First-principles data

optB88-vdW//rev-vdW-DF2 run on the reaction MoHCp(CO)3* + O* → MoH(cyclo[CCHCHCHCH])(CO)3* + OH* on Mo(110) (remark: this method puts whole depositions too far uphill) finished: reaction energy (each species adsorbed separately) = 1.17 eV
optB88-vdW//rev-vdW-DF2 run on surface reaction Al(Me-amd)I2(ads) → Al(Me-amd)I(ads) + I(ads) on Al3Sc(111) with Al/Sc termination, Me-amd: N,N'-dimethylacetamidinate (remark: this method puts whole depositions too far uphill; an adsorbate has partly split) finished: reaction energy (each species adsorbed separately) = -0.15 eV
RPBE//rev-vdW-DF2 run on the reaction cyclo[C(CHC)CCHCHCH]* → cyclo[C(CHC)CCCHCH]* + H* on Ru(0001) (remark: not checked against measurements) finished: reaction energy (each species adsorbed separately) = 0.06 eV
RPBE//rev-vdW-DF2 run on surface reaction Al(CH3)Br2* → Al(CH3)Br* + Br* on the Al-terminated γ-TiAl(110) surface (remark: this method puts whole depositions too far uphill) finished: reaction energy (each species adsorbed separately) = 0.05 eV
rev-vdW-DF2//r²SCAN+rVV10 run on α-cristobalite SiO2(101) at a surface fluorine density of 4.9 nm⁻², ligand transfer F* + AlCl(CH3)2 → Cl* + AlF(CH3)2, which hands Cl to a top Si atom (originally bonded to 3 O and 1 F), surface unit cell of 1.63 nm² (remark: not checked against measurements; the by-product is still bonded) finished: reaction energy (from the separated reactants to the adsorbed products, before desorption) = 0.11 eV, desorption energy of the gaseous product = 0.12 eV
rev-vdW-DF2//r²SCAN+rVV10 run on TiN (100), bare, reaction Zr(NMe2)4 → C8H23N4Zr* + H* (by C-H scission, on the surface's metal atoms; Zr(NMe2)4 = tetrakis(dimethylamido)zirconium), 1.16 nm² surface unit cell (remark: not checked against measurements) finished: reaction energy (from the separated reactants to the adsorbed products) = -2.49 eV
r²SCAN+rVV10//rev-vdW-DF2 run on breakdown of CH3N(C)CH3 already adsorbed on Al/Rh-terminated RhAl(110) into N(CH3)2* and adsorbed C (remark: not checked against measurements) finished: reaction energy (each species adsorbed separately) = 1.37 eV
rev-vdW-DF2//r²SCAN+rVV10 run on Si(100)-(2×1), with one H on each dimer atom, reaction Si-H* + B2H6 → Si-B2H5* + H2, 1.18 nm² cell (remark: not checked against measurements; other bonds change too) finished: reaction energy (from the separated reactants to the separated products) = -0.11 eV
HSE06-D3(BJ)//r²SCAN+rVV10 run on otherwise clean Si(001)-2×1 in which one C atom sits in the nearest like top site that has no bond to the site, reaction H* + H* → H2(g) (recombinative desorption) at neighbouring atoms of two dimers in one row (Si-H and Si-H), surface cell area 2.36 nm² (remark: not checked against measurements; a bare dimer is flat rather than buckled in some state; a state with two lone dangling bonds may have a lower, spin-polarized form) finished: reaction energy (to the separated products) = 1.90 eV, reaction energy (to the adsorbed products, before desorption) = 2.05 eV
RPBE//rev-vdW-DF2 run on H atom transfer from adsorbed N(CH3)2 to the Si-terminated Mo3Si(110) surface, leaving CH3NCH2* (remark: not checked against measurements) finished: reaction energy (each species adsorbed separately) = 0.55 eV
ωB97M-V//r²SCAN+rVV10 run on amorphous Al2O3 surface bearing 7.2 OH groups per nm², reaction [C2H3O2]* + Mo(MeCp)(CO)2(NO) → [C2H3O2]Mo(MeCp)(CO)(NO)* + CO (Mo(MeCp)(CO)2(NO) = dicarbonyl(methylcyclopentadienyl)(nitrosyl)molybdenum) at a full inhibitor layer of acetic acid (bound by AcOH + OH* → C2H3O2* + H2O; 5.4 per nm²), less one molecule per cell,, 1.11 nm² surface unit cell (remark: not checked against measurements; one patch of a glass that a learned potential made; the reference layer relaxed to a lower form; the slab has a lower form) finished: reaction energy (from the separated reactants to the adsorbed products) = -0.04 eV, reaction energy (from the separated reactants to the separated products) = 0.22 eV
r²SCAN+rVV10//rev-vdW-DF2 run on the reaction SiH2Cl2* → SiHCl2* + H* on Co/Si-terminated CoSi(100) (remark: not checked against measurements; the slab's lower magnetic state isn't used) finished: reaction energy (each species adsorbed separately) = -0.15 eV
r²SCAN+rVV10//rev-vdW-DF2 run on reaction SiCl* + H* → HCl* + Si* on Si-terminated TiSi(210) (axes b < c < a) (remark: not checked against measurements) finished: reaction energy (each species adsorbed separately) = 0.92 eV
HSE06-D3(BJ)//r²SCAN+rVV10 run on 2×1 reconstruction of the clean Si(001) surface, reaction AsH3(g) → AsH2* + H* (dissociative adsorption; AsH2 goes to the Ga atom and H to the Si atom) at the two atoms of one dimer (bare Si and bare Ga), surface cell area 2.36 nm² (remark: not checked against measurements) finished: reaction energy (from the separated reactants to the product) = -1.81 eV
r²SCAN+rVV10//rev-vdW-DF2 run on surface reaction Si(CH3)3_ads → Si(CH3)2_ads + CH3_ads over Ir(111) (remark: not checked against measurements) finished: reaction energy (each species adsorbed separately) = -0.58 eV
RPBE//rev-vdW-DF2 run on Cl atom transfer from adsorbed SiCl2 to the Si-terminated CoSi2(111) surface, leaving SiCl* (remark: not checked against measurements) finished: reaction energy (each species adsorbed separately) = -0.05 eV
r²SCAN+rVV10 run on CH2-bridged OSG (SiCOH) with CH2 at 25% of the bridging sites (modeled as Si32C16O48H32), reaction Si-C + H2O → Si-OH + H-C of one molecule with one Si-C bond, lowest of all such bonds tested (remark: this method missed its lab check on reaction energies; the glass is a bond-switching model) finished: reaction energy (from the free gas and the empty glass, negative if favourable) = -1.22 eV
rev-vdW-DF2 run on reaction Al(CH3CH(CH2)CH3)I* → AlI* + CH3CH(CH2)CH3* on Al-terminated θ-CuAl2(001) (remark: this method puts whole depositions too far uphill) finished: reaction energy (each species adsorbed separately) = 0.24 eV
RPBE//rev-vdW-DF2 run on reaction TiF4* + Si* → TiF3* + SiF* on Si-terminated C54-TiSi2(111) (remark: this method puts whole depositions too far uphill; the surface itself rearranges) finished: reaction energy (each species adsorbed separately) = 0.14 eV
RPBE//rev-vdW-DF2 run on surface reaction CH3C(CH)N_ads → CH3CN_ads + CH_ads over W(110) (remark: not checked against measurements) finished: reaction energy (each species adsorbed separately) = -0.96 eV
optB88-vdW//rev-vdW-DF2 run on the reaction CH2NH2* → CHNH2* + H* on Al-terminated RuAl(100) (remark: not checked against measurements) finished: reaction energy (each species adsorbed separately) = 1.13 eV
RPBE//r²SCAN+rVV10 run on otherwise H-terminated GaN(0001), reaction CH3* + H* → CH4(g) (recombinative desorption) at two neighbouring top atoms (Al-CH3 and Ga-H), H-covered to 0.75 monolayer, 1.05 nm² periodic surface cell (remark: not checked against measurements) finished: reaction energy (to the separated products) = 1.35 eV
optB88-vdW//rev-vdW-DF2 run on N(CH3)2* -> CH3NCH2* + H* on IrSi(011) with Si termination, in the b < a < c setting (remark: not checked against measurements) finished: reaction energy (each species adsorbed separately) = 0.44 eV
HSE06-D3(BJ)//r²SCAN+rVV10 run on amorphous Si3N4 with 4.3×10¹⁴ cm⁻² NH2 and 4.3×10¹⁴ cm⁻² NH, reaction N-H* + BCl3 → N-BCl2* + HCl, 1.16 nm² surface unit cell (remark: not checked against measurements; its edge-sharing tetrahedra may be unusually reactive; one patch of a glass that a learned potential made; the slab has a lower form) finished: reaction energy (from the separated reactants to the separated products) = -0.67 eV